First-principles data

r²SCAN+rVV10//rev-vdW-DF2 gives the reaction HCOOH* → CHOH* + O* on Ru(0001) precovered with 1.3 hfac per nm² (1.59 nm² cell, hfac: hexafluoroacetylacetonate) (remark: the same calculation in rev-vdW-DF2 missed its lab check on clean surfaces' barriers; the clean surface's cell may differ in width) an energy of the transition state less that on the clean surface, both relative to the gas of 0.18 eV. rev-vdW-DF2 predicts that the reaction Mo(CH2CHCH2)Cp(CO)2* + O* → MoCp(CO)2* + CH2CH(CH2)O* on Mo(321) precovered with 10.8 O per nm² (slab area 1.67 × 10⁻¹⁴ cm² per cell) (remark: this method missed its lab check on clean surfaces' barriers; the barrier may be far too high, as the path may not begin at the reactant's lowest pose; the surface itself rearranges; the program warned about an electronic state; the layer rearranges into a higher form than its reference, and a lower one may exist; the path's real top is probably higher; the clean surface's value is doubtful; the clean surface was searched harder than the layer; only an estimate, as no saddle converged; it binds differently on the clean surface; the clean surface's cell may differ in width; further bonds break past the saddle) has an energy of the transition state less that on the clean surface, both relative to the gas of 8.16 eV.